Simulation summary

1. V2AlC in P6_3/mmc, Cu interstitial (Cu_i): r²SCAN (remark: not checked against measurements) dissolution energy of Cu, referenced to bulk Cu 2.09 eV
2. zinc-blende GeSi in F-43m, substitutional Y impurity at the Si site (YSi): HSE06 shortest Y–Ge bond length, q = +1 2.70 Å, distance of the Y atom from the lattice site, charge +1 1.07 Å, shortest Y–Ge bond length, q = 0 2.70 Å, distance of the Y atom from the lattice site, charge 0 1.04 Å, shortest Y–Ge bond length, q = -1 2.75 Å, distance of the Y atom from the lattice site, charge -1 1.08 Å